{"compound": "SrAlSiH(112̄0) surface", "space_group": "No. 156", "system": "12.6 Å film", "method": "HSE06", "film thickness (nucleus to nucleus) [Å]": 12.84, "closest atom–atom distance [Å]": 1.656}
{"compound": "V₂CuGa", "space_group": "No. 11", "method": "HSE06", "density of electronic states g(E) within roughly 0.4 eV on either side of the Fermi level [states/eV per atom]": 0.374}
{"compound": "CaGe₂O₅", "space_group": "No. 55", "system": "point defect K(Ca), 1 in 4", "method": "PBE0", "theoretical widest gap in the density of states around EF [eV]": 3.121, "theoretical HOMO-LUMO gap [eV]": 3.121, "total spin magnetic moment of the cell [Bohr magnetons]": 1, "maximum local spin moment [Bohr magnetons]": 0.479}
{"compound": "VRuMo₂O₁₀", "space_group": "No. 75", "system": "neutral point defect Bᵢ, 28-atom cell, from the pure elements", "method": "SOGGA", "remark": "doubtful: it includes the strain energy of another functional's geometry", "formation enthalpy [eV]": -1.17}
{"compound": "Be₆NiO₈", "space_group": "No. 225", "method": "MACE-MPA-0+D3(BJ) (machine-learned potential)", "mean atomic volume [Å^3/atom]": 6.7}
{"compound": "ZrTi₃Zn₈", "space_group": "No. 156", "system": "point defect Cd(Zn) (site 1 of 4), 1 in 24", "method": "r²SCAN+D3(BJ)", "density of electronic states g(E) within roughly 0.4 eV on either side of the Fermi level [states/eV per atom]": 0.435, "spin polarisation near the Fermi level [%]": -7.60, "total spin magnetic moment of the cell [Bohr magnetons]": 16.12, "maximum local spin moment [Bohr magnetons]": 1.389}
{"compound": "CaHgSn(112̄0) surface", "space_group": "No. 186", "system": "9.6 Å film", "method": "r²SCAN", "CBM depth below vacuum [eV]": 3.46}
{"compound": "Ta₇Nb₉", "space_group": "No. 221", "system": "neutral point defect V(Ta) (site 1 of 3), 32-atom cell, Nb-rich", "method": "r²SCAN+SOC", "remark": "doubtful: it includes the strain energy of another functional's geometry", "formation enthalpy [eV]": 2.42}
{"compound": "W₂Mo₃S₉Se", "space_group": "No. 8", "method": "r²SCAN+D3(BJ)", "formation energy per atom [eV atom⁻¹]": -1.01}
{"compound": "Ba₂Mn₃As₂O₂(1 0 0) surface", "space_group": "No. 139", "system": "7.8 Å film", "method": "TM", "remark": "not the ground state", "density of electronic states g(E) within roughly 0.2 eV on either side of the Fermi level [states/eV per atom]": 0.522, "spin polarisation near the Fermi level [%]": -21.20, "maximum local spin moment [Bohr magnetons]": 4.136}
{"compound": "orthorhombic perovskite yttrium indium oxide", "system": "point defect Ga(In), 1 in 8", "method": "HSE06", "substitutional energy [eV]": -0.78}
{"compound": "SrCa₂Pd₂", "space_group": "No. 127", "system": "point defect Pt(Pd), 1 in 12", "method": "r²SCAN", "substitutional energy [eV]": -0.71}
{"compound": "MgSc₂TaN₄", "space_group": "No. 10", "system": "point defect Mo(Ta), 1 in 4", "method": "HSE06", "density of electronic states g(E) within roughly 0.4 eV on either side of the Fermi level [states/eV per atom]": 0.121}
{"compound": "Zr₂TiN(101̄0) surface", "space_group": "No. 194", "system": "11.0 Å film", "method": "HISS", "electron work function [eV]": 3.27}
{"compound": "K₃CrH₆(1 1 0) surface", "space_group": "No. 225", "system": "11.9 Å film", "method": "MACE-MPA-0 (machine-learned potential)", "surface energy σ [J/m2]": 0.41}
{"compound": "La₄PtSeTe₂", "space_group": "No. 74", "method": "r²SCAN", "formation energy per atom [eV atom⁻¹]": -1.78}